Calculated properties

| compound | space group | system | functional | remark | result |
|---|---|---|---|---|---|
| α-Al₂O₃ | - | pair made of calcium on the aluminum site and carbon on the aluminum site, charge +1, spin 1/2, about C1 symmetry, nucleus: C with 3 O at 1.28 to 1.30 Å, part of the defect, 2.71 Å from the atom with the most spin | r2SCAN on HSE06 geometries | a lower, rearranged state exists; in a test radical the isotropic part was over 25% off the all-electron value | carbon-13 contact hyperfine coupling 0.08 MHz; dipolar part of the ¹³C hyperfine interaction, (A∥ − A_iso)/2 0.71 MHz |
| cubic diamond (C) | - | pair made of the carbon self-interstitial and a substitutional boron atom, charge 0, spin 1/2, about Cs symmetry, nucleus: C with 4 C at 1.49 to 1.56 Å, 2.13 Å from the atom with the most spin, mean of 2 alike | DD-PBE0 on HSE06 geometries | - | carbon-13 contact hyperfine coupling 46.7 MHz; dipolar part of the ¹³C hyperfine interaction, (A∥ − A_iso)/2 4.23 MHz; net unpaired spin inside the atomic Voronoi polyhedron 0.036 electrons |
| 4H-SiC | P63mc | Al on Si's site next to interstitial F, 4H polytype, charge -1, spin 1/2, on the hexagonal site of Si, about C1 symmetry, nucleus: C with 3 Si at 1.85 to 1.87 Å and 1 Al at 1.94 Å, 3.4 Å from the atom with the most spin | DD-PBE0 on HSE06 geometries | this charge is never the stable one | carbon-13 contact hyperfine coupling 10.6 MHz; dipolar part of the ¹³C hyperfine interaction, (A∥ − A_iso)/2 3.91 MHz; net unpaired spin inside the atomic Voronoi polyhedron 0.035 electrons |
| baddeleyite-type HfO₂ | - | pair made of titanium on the hafnium site and carbon on the oxygen site, charge -1, spin 1/2, on the O site with 4 Hf at a mean 2.20 Å, about C1 symmetry, nucleus: C with 1 Ti at 1.98 Å and 3 Hf at 2.25 to 2.34 Å, part of the defect and with the most spin | r2SCAN on HSE06 geometries | this charge is never the stable one; in a test radical the isotropic part was over 25% off the all-electron value | carbon-13 contact hyperfine coupling 83.7 MHz; dipolar part of the ¹³C hyperfine interaction, (A∥ − A_iso)/2 58.3 MHz |